Simulation summary

1. AgCuTl2Te4 [I-4]: r²SCAN ΔHf -0.17 eV/atom
2. HfSn2S5Se [No. 156]: rVV10 C13 14.03 GPa, C33 35.64 GPa, C44 8.57 GPa, Poisson's ratio from the Hill-averaged bulk and shear moduli 0.261
3. wolframite-type NiMoO4 [P2/c], -1% biaxial strain in the (001) plane: GGA-PBEsol (remark: not the ground state) mean atomic volume 10.1 Å³ per atom
4. Mg2TeO5 [No. 63]: SevenNet-0 (machine-learned potential) min. optical phonon freq. at Γ (imag. as negative) 90.24 1/cm
5. Li2AgBiBr6 [No. 146], under biaxial strain of +2% in the (0001) plane: r²SCAN (remark: without LO-TO splitting) top zone-centre optical mode 215 1/cm
6. Rh2Ni2Mg3In [Fmmm]: MS-PBEl DOS near EF (about ±0.2 eV) 0.235 states/eV per atom
7. CsRbHOCl [No. 1]: SCAN0 theoretical smallest direct gap 5.881 eV
8. SrPtZn2Si [I4mm]: PET-OMAD-S (machine-learned potential) (remark: without LO-TO splitting) top zone-centre optical mode 345 1/cm
9. Zn3AlO4 [No. 121]: HISS DOS near EF (about ±0.2 eV) 0.090 states/eV per atom
10. Zr3HfTi2Ge2Si [No. 38]: HSE mean atomic volume 18.4 Å³ per atom
11. SiP (silicon phosphide) [No. 164], under biaxial strain of +0.5% in the (0001) plane: DFT-LDA strain energy per atom 0.517 meV per atom, avg. in-plane stress (+ = tension) 0.916 GPa
12. ordered Sr0.5Ca0.5O2 [No. 13]: SevenNet-0 (machine-learned potential) bulk elastic modulus 84 GPa